First-principles data

According to HSE06+D3, Cs4K3NaW4S16 (space group No. 1) has a net magnetic moment of 0.00 μB/atom.
At the DFT-r2SCAN level, YAlBr6 (space group No. 2) shows a net magnetic moment of 0.00 μB/atom.
At the DFT-r2SCAN level, Cr2Ta2S7 (space group No. 143) shows a net magnetic moment of 0.18 μB/atom.
At the DFT-HSE06 level, CdSiN2 (space group Pna21) shows a net magnetic moment of 0.00 μB/atom.
According to DFT-r2SCAN, KIn3C2 (space group No. 47) has a net magnetic moment of 0.00 μB/atom.
According to DFT-r2SCAN, K2Na2Nd4Nb2O13 (space group C2/c) (remark: 4f moments left out) has a net magnetic moment of 0.00 μB/atom.
According to DFT-r2SCAN, TiO(CO3) (space group No. 19) has a net magnetic moment of 0.00 μB/atom.
At the DFT-r2SCAN level, Ti6TaPd9 (space group No. 123) shows a net magnetic moment of 0.00 μB/atom.
At the HSE06+D3 level, MgAl2Te4 (space group No. 166) shows a net magnetic moment of 0.00 μB/atom.
At the DFT-r2SCAN level, RuPd7Si4 (space group No. 215) shows a net magnetic moment of 0.00 μB/atom.
At the DFT-r2SCAN level, cubic lanthanum oxide (space group No. 206) shows a net magnetic moment of 0.00 μB/atom.
According to DFT-r2SCAN, Ba2AgScO4 (space group No. 123) has a net magnetic moment of 0.00 μB/atom.
At the revTPSS level, Cu2VI5 (space group Cm) (remark: the magnetic order is undecided) shows a net magnetic moment of 0.26 μB/atom.
According to DFT-r2SCAN, CsAg2Te2 (space group No. 2) has a net magnetic moment of 0.00 μB/atom.
At the DFT-r2SCAN level, V12N13 (space group No. 187) shows a net magnetic moment of 0.00 μB/atom.
At the DFT-r2SCAN level, TmRh2P2 (space group No. 139) (remark: 4f moments left out) shows a net magnetic moment of 0.00 μB/atom.
According to DFT-PBEsol, NaSiTe2 (space group P-421c) has a net magnetic moment of 0.00 μB/atom.
At the DFT-PBEsol level, Ba2BiScO6 (space group No. 225) shows a net magnetic moment of 0.00 μB/atom.
According to DFT-r2SCAN, gadolinium oxyhydroxide (GdO(OH)) (space group No. 11) has a net magnetic moment of 0.00 μB/atom.
At the DFT-r2SCAN level, TaIrPd4Pb2 (space group No. 139) shows a net magnetic moment of 0.00 μB/atom.
According to DFT-r2SCAN, ScPt5Ge (space group P4/mmm) has a net magnetic moment of 0.00 μB/atom.
At the DFT-r2SCAN level, BeB2ON2 (space group No. 36) shows a net magnetic moment of 0.00 μB/atom.
At the DFT-r2SCAN level, Cu2Sc2O5 (space group No. 33) shows a net magnetic moment of 0.00 μB/atom.
At the r²SCAN+rVV10 level, Ba4Zr3TiO12 (space group No. 229) shows a net magnetic moment of 0.00 μB/atom.
At the DFT-r2SCAN level, BaEuO2 (space group No. 166) (remark: the magnetic order is undecided) shows a net magnetic moment of 0.00 μB/atom.
According to DFT-r2SCAN, CuZnSc2GaO6 (space group P2/m) has a net magnetic moment of 0.00 μB/atom.
At the DFT-r2SCAN level, Y2NS (space group No. 166) shows a net magnetic moment of 0.00 μB/atom.
At the r²SCAN+rVV10 level, SrAu2F8 (space group No. 13) shows a net magnetic moment of 0.00 μB/atom.
According to DFT-PBEsol, KAgIn2S4 (space group No. 121) has a net magnetic moment of 0.00 μB/atom.
At the DFT-r2SCAN level, InGaF4 (space group No. 14) shows a net magnetic moment of 0.00 μB/atom.
At the DFT-HSE06 level, K2TaNbO6 (space group P4mm) shows a net magnetic moment of 0.00 μB/atom.
At the DFT-r2SCAN level, Zr4MoGe3 (space group No. 140) shows a net magnetic moment of 0.00 μB/atom.